amorphous SiO2 with 4.1 OH per nm², WCl5 adsorbed on a full inhibitor layer of bis(dimethylamino)dimethylsilane (bound by SiMe2(NMe2)2 + H* → SiC4H12N* + C2H7N; 2.1 per nm²), less one molecule per cell,, 1.45 nm² cell, gas at 10 Pa; transition-state theory on HSE06-D3(BJ)//r2SCAN+rVV10 (remark: not checked against measurements; a better pose may have been missed; one patch of a glass that a learned potential made; the reference layer relaxed to a lower form; the slab has a lower form; with estimated vibrations); log10(equilibrium coverage) of the molecularly adsorbed species at 400 °C, as a fraction of sites and with reactions neglected: -6.5